Task: estimate the TASK result for an N vacancy near the interface of SiO2 on the polar faces of GaN (3.9 Å into the GaN from interface 1, the Ga face, (0001), of GaN against SiO2) (remark: one site in one model; a metastable level in HSE06; the same calculation in HSE06 missed its lab check).
Answer: energy of the +3/+2 transition level relative to the valence-band edge of GaN 0.11 eV

Q: What does HISS give for a Ga vacancy near the Al<sub>2</sub>SiO<sub>5</sub>/GaN(0001) interface (interface 2: N-polar GaN(000-1) against Al<sub>2</sub>SiO<sub>5</sub>, site 4.1 Å into GaN with 4 N neighbours) (remark: one site in one model; the defect moves or rebonds away from this site; includes a wider rearrangement of the stack; not converged with the cell's size; an unsure charge correction; the same calculation in HSE06 missed its lab check)?
A: The energy of the +4/+3 transition level relative to the valence-band edge of GaN is 1.11 eV.

Task: estimate the TASK result for an N vacancy near the interface of Si3N4 on GaN(1-100) (0.5 Å into the GaN from interface 2, at a site bonded to 3 Ga + 1 Si) (remark: one site in one model; one charge is only metastable; the same calculation in HSE06 missed its lab check).
Answer: energy of the -1/-2 transition level relative to the valence-band edge of GaN 3.82 eV, energy of the -1/-3 transition level relative to the valence-band edge of GaN 3.78 eV and energy of the -2/-3 transition level relative to the valence-band edge of GaN 3.74 eV

Q: What does DFT-r2SCAN give for N substituting for O near the interface of Al<sub>2</sub>O<sub>3</sub> on GaN(0001) (a-Al<sub>2</sub>O<sub>3</sub>/GaN(0001) Ga-face, interface 1, 4.7 Å into the a-Al<sub>2</sub>O<sub>3</sub>, site bonded to 3 Al) (remark: one site in one model; the same calculation in HSE06 missed its lab check)?
A: The energy of the 0/-1 transition level relative to the valence-band edge of GaN is 0.56 eV.

Task: estimate the DFT-r2SCAN result for a Ga vacancy near the HfO<sub>2</sub>/GaN(0001) interface (interface 2: N-polar GaN(000-1) against HfO<sub>2</sub>, site 4.2 Å into GaN with 4 N neighbours) (remark: one site in one model; the same calculation in HSE06 missed its lab check).
Answer: energy of the -1/-2 transition level relative to the valence-band edge of GaN 1.13 eV and energy of the -2/-3 transition level relative to the valence-band edge of GaN 1.54 eV